DFT results

[PET-OMat-S (machine-learned potential)] TiRhP (Pnma): atomic volume = 14 Å3/atom
[BLYP+D3] K3Rb3H4F2 (C2): atomic volume = 24 Å3/atom